First-principles data

PBEsol on HSE06 geometries run on diamond cubic elemental silicon, Te–vacancy pair, charge +1, spin 1/2, about Cs symmetry, nucleus: Si with 4 Si at 2.35 to 2.36 Å, 5.91 Å from the atom with the most spin, mean of 2 alike (remark: the isotropic part lacks core polarization) finished: isotropic part of the ²⁹Si hyperfine tensor = -12.2 MHz, ²⁹Si dipolar hyperfine coupling T (A∥ = a_iso + 2T) = -1.97 MHz